Crystal & Space group & Method & ΔE$_{f}$ [eV per atom] & measured \\
\hline
PrMnO$_{3}$ & Pnma & r2SCAN+U & -2.95 & - \\
KSnSb & P63mc & HSEsol & -0.37 & - \\
Pu2O3 & P-3m1 & DFT-r2SCAN & -3.37 & formation enthalpy -1715.4 kJ/mol, or -3.5558 eV/atom (beta) \\
Y2Co3Ni & C2/c & DFT-r2SCAN & -0.15 & - \\
LiCuAl$_{2}$Se$_{4}$ & I-4 & DFT-r2SCAN & -1.00 & - \\
PtGeS & Pca2$_{1}$ & DFT-r2SCAN & -0.68 & - \\
V6NiSn & Pm-3 & DFT-r2SCAN & -0.06 & - \\
Na$_{2}$Co$_{3}$S$_{4}$ & Cm & DFT-r2SCAN & -0.71 & - \\
La2CoMnO6 & C2/m & DFT-r2SCAN & -2.83 & - \\
SrMgF$_{4}$ & Cmc2$_{1}$ & DFT-r2SCAN & -4.02 & - \\
alpha-CsHF2 & I4/mcm & DFT-r2SCAN & -2.41 & formation enthalpy -923.8 kJ/mol (single crystal, 298 K) \\
Cs2Li3GaS4 & C222 & DFT-PBE & -1.26 & - \\
Tl4(CO3)Cl2 & Pmm2 & r2SCAN+rVV10 & -1.20 & - \\
LiAuS$_{2}$ & C2/m & DFT-HSE06 & -0.54 & - \\
CsCl$_{2}$ & I4/mmm & r2SCAN+rVV10 & -1.64 & - \\
Na2CuP & Cmcm & DFT-HSE06 & -0.44 & - \\